Calculated properties

GGA-PBEsol run on PdSn3 (Pmmn, No. 59), +1% biaxial strain in the (001) plane, other dimensions held finished: energy relative to the unstrained cell = 1.987 meV/atom, mean in-plane stress, positive in tension = 1.395 GPa